| compound | case | method | remark | formation energy relative to 0.875 perovskite CaTiO3 + 0.125 perovskite CaSnO3 [meV per formula unit] |
|---|---|---|---|---|
| CaTiO3 (perovskite, 8 f.u. cell, 1 Sn in place of Ti) | stress-free | r²SCAN+rVV10 | not checked against measurements | 22.8 |